Simulation summary

F-doped In₂O₃ (Ia-3, 9.5×10²⁰ cm⁻³, 2.08% of O sites substituted), non-SOC calculation, ordered array of neutral impurities, host at its undoped r2SCAN lattice constants by r2SCAN (remark: not checked against measurements) → rms electron–defect scattering matrix element of the dopant multiplied by supercell volume Ω, for q = 0.62 Å⁻¹ at 1.21 eV from the conduction band edge 25 eV Å³
1.3×10²¹ cm⁻³ Sn-doped SiC (polytype 4H, P63mc, C-site dopant fraction 2.78%), ordered neutral h-site dopants, 4 Si neighbors, undoped-host lattice (r2SCAN), site sym. 3m, w/o SOC by r2SCAN (remark: not checked against measurements; another form is close in energy, and other methods may prefer it) → rms electron–defect scattering matrix element of the dopant multiplied by supercell volume Ω, for q = 0.79 Å⁻¹ at 0.40 eV from the conduction band edge 68 eV Å³